DFT results

GGA-PBEsol gives NbWCo4 (F-43m) (-2.25% uniaxial strain along [110], other dimensions held) (remark: doubtful) a magnetic moment of 0.01 μB/atom. PBE+D3(BJ) predicts that α-TiNBr (Pmmn) (-1.5% biaxial strain in the (001) plane) has a computed band gap of 0.66 eV.